Calculated properties

The band of the symmetric Sn-N stretch of N bonded to two C and Sn (mixed with the skeletal bend at N bonded to two C and Sn; one mode per cell) at the reacting site after the step O-SiMe3* + Sn(NMe2)4 → O-Sn(NMe2)3* + SiMe3(NMe2) (earlier: SiMe3(NMe2) binds at O-H and loses NMe2 as HNMe2) on α-cristobalite SiO2(101) slab bearing 4.9 single silanols (≡Si-OH) per square nanometer of surface (cell area 1.6 nm²) was studied in rev-vdW-DF2 (remark: the product may have lower forms), where its mean length of the stretching bonds equals 2.073 Å.